First-principles data

RPBE ΔSCF on r2SCAN+rVV10 geometries gives a surface Si atom (bonded to 4 Ni, and to In of the adsorbate; level with the adsorbate-free surface's top heavy atom; one of 2 alike) beside reacted InMe3 (split into CH3In (on Ni and Si) and 2 × CH3 (on Si)) on bare (010) surface of NiSi (space group Pnma, b < a and b < c) (θ = 0.89 nm⁻²) (remark: its lab check passed, but had no case like this; the thin slab distorts; the surface is metastable, as it has a lower form; other products may be lower) a core-level Si 2p3/2 binding energy (from the Fermi level, calibrated to one measured line) of 99.24 eV and a core-level Si 2p3/2 binding-energy shift (relative to the substrate's own line) of -0.43 eV.

PBE0-D3(BJ)//ωB97X-D3(BJ) predicts that the reactant complex of the gas-phase protolysis RhCl(CO)2 + N2H4 → Rh(NH2NH)(CO)2 + HCl (singlet) (remark: not checked against measurements) has an enthalpy at 298 K relative to the separated reactants of -157.6 kJ/mol.

optB88-vdW//rev-vdW-DF2 gives the reaction Co(tmeda)Cl2(g) + 16/3 SiH2I2(g) → CoSi2(s) + tmeda(g) + 8/3 SiI4(g) + 2/3 SiHCl3(g) + 5 H2(g) (tmeda: tetramethylethylenediamine) (remark: this method missed its lab check, putting depositions too far uphill) an electronic reaction energy of -2.26 eV, a reaction free energy with each gas at 1 bar (200 °C) of -3.52 eV, a reaction free energy with each gas at 1 bar (300 °C) of -3.73 eV and a reaction free energy with each gas at 1 bar (400 °C) of -3.96 eV.

HSE gives a Si atom (bonded to 3 O at 1.64 to 1.73 Å and 1 Hf at 2.83 Å; 1.3 Å from the defect's centre; 0.4 Å into the amorphous SiO2 from the interface) at an O vacancy (charge -1; spin moment 1 μB; 0.3 Å into the orthorhombic Hf0.5Zr0.5O2 from the interface) in a stack of o-Hf0.5Zr0.5O2(100) on a-SiO2 (remark: one small model of the interface; the alloy is an ordered stand-in) an intrinsic-atomic-orbital (IAO) charge of Si (ground state) of 0.99 e.

rev-vdW-DF2//r2SCAN+rVV10 predicts that the reaction Ru(EtCp)2 → C14H17Ru* + H* (by C-H scission; Ru(EtCp)2 = bis(ethylcyclopentadienyl)ruthenium) on Ru(0001)-(1×1)-H with H in fcc sites (surface cell area 1.01 nm²) (remark: not checked against measurements) has a reaction energy (from the separated reactants to the adsorbed products) of 0.82 eV.

LAK on r2SCAN geometries predicts that an O atom (bonded to 1 In and 2 Ga at 1.82 to 2.17 Å) in non-crystalline InGaZnO4 formed by cooling at 270 kelvin per picosecond (pristine, quenched model 6) (remark: such values missed their lab check; a learned potential made the glass) has a quadrupole coupling C_Q of ¹⁷O of 4.47 MHz.

optB88-vdW//r2SCAN+rVV10 gives the reaction O-H* + Mo(NtBu)2(NMe2)2 → O-Mo(NtBu)(NHtBu)(NMe2)2* (Mo(NtBu)2(NMe2)2 = bis(tert-butylimido)bis(dimethylamido)molybdenum) on amorphous TiO2 surface bearing 4.1 OH groups per nm² (surface cell area 1.46 nm²) (remark: not checked against measurements; one patch of a glass that a learned potential made) a reaction energy (from the separated reactants to the adsorbed products) of -2.41 eV.

PBEsol ΔSCF on r2SCAN+rVV10 geometries predicts that an N atom (bonded to 2 C and Al) of intact adsorbed Al(NMe2)3 on hydroxylated α-cristobalite SiO2(101) (single silanols, 4.9 OH/nm²) (θ = 0.61 nm⁻²) (remark: its lab check passed, but had no case like this; at best metastable, as a reacted form is lower) has a core-level N 1s binding energy (from the vacuum level of the adsorbate-free surface, calibrated to one measured line) of 403.40 eV.

PW6B95-D3(BJ)//ωB97X-D3(BJ) predicts that the homogeneous gas-phase protolytic reaction between MoO2Cl2 and H2O2 producing MoO2(OOH)Cl and HCl (remark: the same calculation in ωB97M-V missed its lab check on activation energies) has an activation enthalpy at 298 K (from separated reactants, singlet path) of 45.9 kJ/mol.

PBEsol on r2SCAN+rVV10 geometries gives an m-Hf0.5Zr0.5O2 (-111) slab in vacuum (P21/c, 10 cation layers) (Hf/Zr/Hf/Zr plane sequence, bare faces) (remark: not checked against measurements) a surface energy (mean of both faces) of 1.12 J/m2, an energy relative to the bulk monoclinic (P21/c) phase of 154.2 meV per cation and a magnitude of the difference between its faces' vacuum levels of 0.04 eV.

r2SCAN on r2SCAN+rVV10 geometries gives the reaction Si-N + NH3 → Si-NH2 + H-N of one molecule with one Si-N bond in amorphous hydrogenated silicon-rich nitride (SiN:H) with 13 atomic percent hydrogen (simulation cell Si52N56H16) (at one 1.78 Å bond picked as typical, with the attacked Si bonded to 3 N and 1 Si, and the leaving N to 3 Si at angles of 116° and 122° to the bond) (remark: the same calculation in r2SCAN+rVV10 missed its lab check on reaction energies; the glass is a bond-switching model; the attacked bond doesn't fully break) a reaction energy (from the free gas and the empty glass, negative if favourable) of 1.78 eV.

r2SCAN-D4//ωB97X-D3(BJ) gives the gas-phase dissociative electron attachment e⁻ + CoCp(CO)2 → Co(CO)2 + Cp⁻ (remark: not checked against measurements) a thermochemical threshold energy at 0 K of 2.09 eV.